DFT results

| crystal | symmetry | method | remark | result |
|---|---|---|---|---|
| monoclinic Pb$_{2}$TeSe$_{6}$ | C2/m, no. 12 | r2SCAN | doubtful | DOS within ~0.2 eV of E$_{F}$ 0.152 states/eV per atom |
| cubic Al$_{4}$NbTi | F$\bar{4}$3m, no. 216 | HSE06 | - | enthalpy of formation -0.37 eV per atom |